Simulation summary

formula; system; functional; remark; result
SiO₂(101) (α-cristobalite, 4.9 single silanols/nm²); reaction O-H* + SiMeCl3 → O-SiMeCl2* + HCl (first ligand exchange), computational cell spanning 1.63 nm^2; transition-state theory on r2SCAN+rVV10; this method missed its lab check on barriers; "log10 of the rate constant of crossing the barrier in s⁻¹ (from the adsorbed state, 300 °C) 4.1; log10 of the rate constant of crossing the barrier in s⁻¹ (from the adsorbed state, 400 °C) 5.2"
otherwise Br-covered Si(001) with a (2×1) reconstruction; reaction SiH4(g) → SiH3* + H* (dissociative adsorption) at the two atoms of one dimer (bare Si and bare Si), 2.36 nm² simulation cell; transition-state theory on rev-vdW-DF2//r2SCAN+rVV10; r2SCAN+rVV10 missed its lab check on barriers; "log10 of the rate constant of crossing the barrier in s⁻¹ (from the adsorbed state, 800 °C) 11.1; log10 of the rate constant of crossing the barrier in s⁻¹ (from the adsorbed state, 1000 °C) 11.3"
otherwise clean Si(001)-2×1; reaction F* + H* → HF(g) (recombinative desorption) at the two atoms of one dimer (Si-F and Ge-H), computational cell spanning 2.36 nm^2; transition-state theory on r2SCAN+rVV10; "this method missed its lab check on barriers; the products lie above the transition state"; "log10 of the rate constant of crossing the barrier in s⁻¹ (400 °C) -4.4; log10 of the rate constant of crossing the barrier in s⁻¹ (600 °C) -0.4; log10 of the rate constant of crossing the barrier in s⁻¹ (800 °C) 2.2; log10 of the rate constant of crossing the barrier in s⁻¹ (1000 °C) 3.9"
Nb(110) with 4.9×10¹⁴ cm⁻² Cl adsorbed on the terrace; etch step *NbO + *Cl → NbOCl(g) (the Nb is an adatom, and takes Cl from the terrace), in-plane supercell area: 1.23 nm2; transition-state theory on r2SCAN+rVV10; "not checked against measurements; the products lie above the transition state; the saddle may be that of another motion"; "log10 of the rate constant of crossing the barrier in s⁻¹ (25 °C) 5.6; log10 of the rate constant of crossing the barrier in s⁻¹ (250 °C) 8.7; log10 of the rate constant of crossing the barrier in s⁻¹ (600 °C) 10.4"
adsorbate-free Si(001)-(2×1) strained biaxially by −3.0% in the surface plane; reaction Sn (adatom) + Si (top layer) → Sn (top layer) + Si (adatom) (an adatom's exchange into the top layer), 2.22 nm² simulation cell; transition-state theory on HSE06-D3(BJ)//r2SCAN+rVV10; not checked against measurements; "log10 of the rate constant of crossing the barrier in s⁻¹ (400 °C) 0.5; log10 of the rate constant of crossing the barrier in s⁻¹ (600 °C) 3.3; log10 of the rate constant of crossing the barrier in s⁻¹ (800 °C) 5.1; log10 of the rate constant of crossing the barrier in s⁻¹ (1000 °C) 6.3"
β-Si3N4(0001) with 6.0 NH2 and 6.0 NH per nm²; "reaction N-Hf(C5H5)(NMe2)2* + NH3 → N-Hf(C5H5)(NH2)(NMe2)* + HNMe2 (co-reactant's ligand exchange; following N-H* + HfCp(NMe2)3 → N-Hf(C5H5)(NMe2)2* + HNMe2; the grafted Hf is bonded to one NH of the surface), 1.50 nm² cell"; transition-state theory on r2SCAN+rVV10; this method missed its lab check on barriers; "log10 of the rate constant of crossing the barrier in s⁻¹ (from the adsorbed state, 300 °C) 6.0; log10 of the rate constant of crossing the barrier in s⁻¹ (from the adsorbed state, 400 °C) 6.8"
adsorbate-free Si(001)-(2×1) strained biaxially by −1.5% in the surface plane; reaction C (adatom) + Si (top layer) → C (top layer) + Si (adatom) (an adatom's exchange into the top layer), 2.29 nm² simulation cell; transition-state theory on r2SCAN+rVV10; not checked against measurements; "log10 of the rate constant of crossing the barrier in s⁻¹ (400 °C) 5.1; log10 of the rate constant of crossing the barrier in s⁻¹ (600 °C) 6.9; log10 of the rate constant of crossing the barrier in s⁻¹ (800 °C) 8.1; log10 of the rate constant of crossing the barrier in s⁻¹ (1000 °C) 8.9"
HfF₄ surface with (100) orientation; ligand transfer F* + AlCl(CH3)2 → CH3* + AlFCl(CH3), which hands CH3 to a top Hf atom (originally bonded to 6 F), in-plane supercell area: 1.52 nm2; transition-state theory on ωB97M-V//r2SCAN+rVV10; "r2SCAN+rVV10 missed its lab check on barriers; a higher saddle may lie on the way; a lower path may exist; the barrier may be largely the molecule's release from another site; the products lie above the transition state"; "log10 of the rate constant of crossing the barrier in s⁻¹ (from the adsorbed state, 150 °C) -2.6; log10 of the rate constant of crossing the barrier in s⁻¹ (from the adsorbed state, 250 °C) 0.2; log10 of the rate constant of crossing the barrier in s⁻¹ (from the adsorbed state, 350 °C) 2.1"